Simulation summary

[r2SCAN] TlCuAsO4 (#15), T/K = 600: frequency at 50% cumulative lattice thermal conductivity for 100 nm grains = 61 cm⁻¹, frequency at 90% cumulative lattice thermal conductivity for 100 nm grains = 398 cm⁻¹
[r²SCAN+U] Fe2V(PO4)3 (C2/c): RMS atomic displacement (Fe, a axis, 298 K) = 0.068 Å, r.m.s. amplitude of vibration of iron parallel to the b axis at 298 K = 0.078 Å, root mean square atomic displacement (Fe, ∥ c, 298 K) = 0.071 Å, RMS atomic displacement (V, a axis, 298 K) = 0.065 Å, r.m.s. amplitude of vibration of vanadium parallel to the b axis at 298 K = 0.073 Å, root mean square atomic displacement (V, ∥ c, 298 K) = 0.065 Å